Calculated properties

| formula | method | remark | result |
|---|---|---|---|
| single Ru adatom on W(110) covered by one pseudomorphic Pd layer | GGA-PBEsol | not checked against measurements; the added element's arrangement is assumed | Ed (hopping, easiest direction) 0.522 eV |
| a single Mo adatom on Ta(110) with Au in a quarter of its top layer | RPBE | not checked against measurements; the added element's arrangement is assumed | Ed (hopping, easiest direction) 1.235 eV; exchange diffusion barrier with a surface atom 0.762 eV |
| lone Rh adatom on a single pseudomorphic Rh layer supported on Cu(111) | RPBE | not checked against measurements; the program warned about an electronic state; the added element's arrangement is assumed | Ed (hopping, easiest direction) 0.134 eV |
| single Mo adatom on the Ru(0001) surface whose outermost layer is one-quarter Ge | RPBE | not checked against measurements; the added element's arrangement is assumed | Ed (hopping, easiest direction) 0.567 eV; exchange diffusion barrier with a surface atom 0.908 eV |
| single Ir adatom on fcc Co(111) | RPBE | the same calculation in r2SCAN+rVV10 missed its lab check on barriers | Ed (hopping, easiest direction) 0.154 eV |
| single Cu adatom on Rh(111) covered by one pseudomorphic Ir layer | r²SCAN+rVV10 | not checked against measurements; the program warned about an electronic state; the slab's magnetism may be an artefact; the added element's arrangement is assumed | Ed (hopping, easiest direction) 0.159 eV |
| single Cu adatom on the Mo(110) surface whose outermost layer is one-quarter W | GGA-PBEsol | not checked against measurements; the added element's arrangement is assumed | Ed (hopping, easiest direction) 0.336 eV |
| Sn monomer on bare TiN(100) | RPBE | the same calculation in r2SCAN+rVV10 missed its lab check on barriers; the program warned about an electronic state | Ed (hopping, easiest direction) 0.624 eV |
| Ga monomer on bare GaN(10-10) | GGA-PBEsol | the same calculation in r2SCAN+rVV10 missed its lab check on barriers | Ed (hopping, easiest direction) 0.301 eV; surface migration energy by the hopping mechanism, second easiest direction 0.989 eV |
| Ir monomer on bare InP(110) | r²SCAN+rVV10 | this method missed its lab check on barriers; the adatom is metastable, as it's lower once it enters or rearranges the surface; it may sink or react before it hops; a lower route may have been missed; it lies within the top layers, so is no ordinary adatom | Ed (hopping, easiest direction) 1.727 eV |
| isolated Si adatom on clean Ta-terminated θ-TaN(0001) | RPBE | the same calculation in r2SCAN+rVV10 missed its lab check on barriers | Ed (hopping, easiest direction) 0.388 eV |